Crystal  Case  Theory  Remark  O 1s XPS binding energy shift (initial-state approximation) referenced to the mean of all O sites in the defect-free film [eV]  Initial-state O 1s core-level binding energy shift relative to the same atom in the defect-free structure [eV]
InGaZnO4 in the amorphous state  O atom (bonded to 3 Zn; to 4 Zn without the defect; 1.76 Å from the defect) at interstitial H (charge -1; as a hydroxyl; nearest metals Zn at 2.4 Å, Zn at 2.4 Å, Zn at 2.4 Å, Zn at 2.9 Å and Zn at 3.0 Å)  r2SCAN  not checked against measurements; a learned potential made the glass; metals trap two of the electrons, and in HSE06 such forms are almost never as stable as charge +1; includes a lasting rearrangement of the glass; without the cell's charged background, about 0.2 eV higher per unit of positive charge; with the core hole its sign may differ  -0.61  -0.61